Calculations on the gas-phase reaction SiCl(NH₂)₃ + NH₃ → Si(NH₂)₄ + HCl with PW6B95-D3(BJ)//ωB97X-D3(BJ) (remark: the same calculation in ωB97M-V missed its lab check on activation energies) yield a ΔH_TS (298 K, singlet, step 1 of 2, vs. separated reactants) of 24.4 kJ mol⁻¹.
Calculations on a lone Mg ad-atom directly on TiC(100), with no layer in between with r²SCAN+rVV10 yield a d_min(adatom–C) at the lowest-energy adsorption site of 2.14 angstrom, an adsorption height at the most stable site, measured from the clean surface's topmost atom of 2.23 angstrom, a Bader charge at the lowest-energy site of 0.84 e and an absolute value of the Hirshfeld-projected spin moment on the adatom, most stable site of 0.71 μB.
Calculations on the reaction N-SiHCl2* + NH2 → N-SiCl2* + NH3 (hydrogen abstraction by a radical; following N-H* + SiHCl3 → N-SiHCl2* + HCl; the grafted Si is bonded to one NH of the surface) on β-Si3N4(0001) with 6.0 NH2 and 6.0 NH per nm² (1.50 nm² cell) with HSE06-D3(BJ)//r²SCAN+rVV10 with a ωB97M-V cluster correction (remark: not checked against measurements) yield a reaction barrier with respect to the adsorbed initial state of 0.24 eV, a TS energy relative to isolated reactants of 0.01 eV, a reverse activation energy relative to the adsorbed products of 1.04 eV and an effective activation barrier E_eff (maximum height of any state above any preceding state, desorption included) of 0.24 eV.
Calculations on the reaction Si-O + CH3OH → Si-OCH3 + H-O of one molecule with one Si-O bond in glassy HfSiO₄ (one site chosen for a low-lying TS, bond length 1.6 Å, attacked Si neighbors: 4 O, leaving O neighbors: 1 Si + 1 Hf, Si–O–Hf angle: 151°) with transition-state theory on r²SCAN+rVV10 (remark: not checked against measurements; a learned potential made the glass; other bonds change too; the search is unsure in glasses with a metal; includes the molecule's move from another atom, where it may react more easily; the attacked bond doesn't fully break; no tunnelling or back reaction) yield a log10 of the reaction rate constant k in s⁻¹ at 400 °C, starting from the molecular precursor state beside the bond of 3.2 and a log10 of the reaction rate constant k in s⁻¹ at 900 °C, starting from the molecular precursor state beside the bond of 7.4.
With r²SCAN+rVV10, we obtain for a Si atom (bonded to 4 Cl, and to O of the surface) of intact adsorbed SiCl4 on hydroxylated monoclinic HfO2(001), with 7.6 bridging OH per nm² (coverage 0.95 per nm²) a shortest Si–Cl bond of 2.06 angstrom, a maximum bond distance r_max(Si–Cl) of 2.35 angstrom, a silicon–oxygen bond distance to the surface of 1.64 angstrom and a height above the topmost non-hydrogen atom of the adsorbate-free surface of 1.5 angstrom.
With r²SCAN+rVV10, we obtain for the polar Pca2₁ phase of ZrO₂ with 6.25 cat.% Sc and H on 3.12% of anion sites (relaxed lattice parameters and positions (zero stress), one Zr₃₀Sc₂O₆₂H₂ SQS, no configurational averaging) an effective CN of Sc of 6.9, a mean interatomic distance from Sc to its bonded neighbors of 2.154 angstrom, an effective CN of Zr of 6.8, a mean interatomic distance from Zr to its bonded neighbors of 2.144 angstrom, an effective CN of O of 3.4 and a mean interatomic distance from O to its bonded neighbors of 2.142 angstrom.
Calculations on an O atom (bonded to 2 Ga and 1 Zn; to 2 Ga without the defect; 3.86 Å from the defect) at interstitial H (charge -1; as a hydroxyl; nearest metals Zn at 2.3 Å, Zn at 2.4 Å, Ga at 2.5 Å, Ga at 2.6 Å and Zn at 2.7 Å) in amorphous In-Ga-Zn oxide (In:Ga:Zn = 2:3:1) with r2SCAN (remark: not checked against measurements; a learned potential made the glass; metals trap two of the electrons, and in HSE06 such forms are almost never as stable as charge +1; without the cell's charged background, about 0.2 eV higher per unit of positive charge; with the core hole its sign may differ) yield an initial-state O 1s core-level binding energy shift relative to the O average in the defect-free film of 0.16 eV and a ΔE_B(O 1s, initial state) with respect to the same site in the defect-free cell of 0.78 eV.
With LAK ΔSCF on r²SCAN geometries, we obtain for an O atom (neighbours Zn at 1.89 Å (which has 4 O), Ga at 1.90 Å (5 O), Zn at 1.94 Å (4 O); 3.5 Å from the defect) at an O vacancy (charge 0; the missing O was bonded to 1 Ga and 3 Zn; nearest metals Zn at 1.6 Å, Ga at 1.6 Å, Zn at 2.4 Å, Zn at 2.4 Å and Ga at 3.2 Å) in amorphous Ga-Zn oxide (Ga:Zn = 1:5) (remark: not checked against measurements; a learned potential made the glass) an O 1s chemical shift in binding energy, referenced to the average of all O sites in the defect-free film of -0.45 eV.